Computed values

Crystal  System  Functional  Remark  Result
4H-SiC(0001) that is otherwise covered with H  reaction H(g) + SiH2Cl* → SiH2* + HCl(g) (abstraction by a radical) at a surface Si atom, neighbouring Si atom carrying H, lateral cell area 0.98 nm²  r²SCAN+rVV10  -  Bader charge of the reacting Si atom at the transition state 1.80 e; Bader charge of the reacting Cl atom at the transition state -0.61 e; Bader charge of the reacting H atom at the transition state 0.08 e
hydroxylated α-cristobalite SiO2(101) (single silanols, 4.9 OH/nm²)  reaction O-SiH3* + tBuOH → O-SiH2(OtBu)* + H2 (co-reactant's ligand exchange; following O-H* + SiH3(NiPr2) → O-SiH3* + HNiPr2; the grafted Si is bonded to one O of the surface), 1.63 nm² surface cell  r²SCAN+rVV10  charges from the smooth valence density  Bader charge of the reacting Si atom at the transition state 2.90 e